1. MgCd6ZnSe8 (I-4m2), Se-site Sb (SbSe) (next to 3 Cd and 1 Mg), 1 in every 16 substituted: mBEEF (remark: doubtful: it includes the strain energy of another functional's geometry) substitution energy 2.58 eV
2. monoclinic AlNbO4 (C2/m), Al-site Ta (TaAl), 1 in every 6 substituted: OFR2 (remark: doubtful: it includes the strain energy of another functional's geometry) substitution energy 2.44 eV
3. PdNi2Se2 (C2/m), Ni-site Pt (PtNi), 1 in every 16 substituted: DFT (PBEsol) substitution energy 0.53 eV
4. Mg5P8 (C2/m), Mg-site Be (BeMg) (site 3 of 3), 1 in every 20 substituted: LAK (remark: doubtful: it includes the strain energy of another functional's geometry) substitution energy 2.11 eV
5. In3Ga2P2As3 (Cm), P-site Se (SeP) (next to 2 Ga and 2 In), 1 in every 6 substituted: MACE-MPA-0 (machine-learned potential) substitution energy -0.23 eV
6. Ba2MgRuO6 (Fm-3m), Mg-site Zn (ZnMg), 1 in every 4 substituted: DFT (PBEsol) (remark: not the ground state) substitution energy 3.01 eV
7. NbVSb4 (Cm), Nb-site W (W_Nb), 1 in every 6 substituted: PET-MAD-S 1.6 (machine-learned potential) substitution energy 1.59 eV
8. PdSO4 (C2/c), O-site As (AsO) (site 2 of 2), 1 in every 32 substituted: DFT (r2SCAN) (remark: doubtful: it includes the strain energy of another functional's geometry) substitution energy 3.02 eV
9. stannite Cu2HgSnSe4 (I-42m), Cu-site Au (AuCu), 1 in every 8 substituted: DFT (LDA) (remark: doubtful: it includes the strain energy of another functional's geometry) substitution energy 0.71 eV
10. AsS2 (P21), S-site Ge (GeS) (site 1 of 8), 1 in every 16 substituted: r2SCAN+rVV10 substitution energy 1.93 eV
11. Mo2SSe2Te (Cm), Te-site As (AsTe) (site 2 of 2), 1 in every 4 substituted: DFT (LDA) (remark: doubtful: it includes the strain energy of another functional's geometry) substitution energy 0.62 eV
12. Hf3ZrCo2 (Pmc21), Au substituting for Co (next to 5 Hf and 2 Zr), 1 in 8: PET-OMat-S (machine-learned potential) substitution energy 0.02 eV
13. In3Te4 (R-3m), Te-site Cl (ClTe) (3-fold site), 1 in every 16 substituted: r2SCAN+rVV10 (remark: doubtful) substitution energy -1.16 eV
14. Ra2ZnTeO6 (Fm-3m), Zn-site Ga (GaZn), 1 in every 4 substituted: DFT (r2SCAN) substitution energy 0.10 eV
15. In6P5As (Pm), P-site Si (SiP) (site 2 of 5), 1 in every 10 substituted: DFT (r2SCAN) substitution energy 1.90 eV
16. Cd5ZnS6 (P31m), S-site N (NS) (site 1 of 3), 1 in every 18 substituted: DFT (PBEsol) substitution energy 3.57 eV